Simulation summary

Q: What does r2SCAN+rVV10 give for Sn₂Te₃ [C2/m]?
A: The net magnetic moment is 0.00 μB per atom.

Task: estimate the DFT (r2SCAN) result for ZnPd₃Hf₂ [P3̄m1].
Answer: net magnetic moment 0.00 μB per atom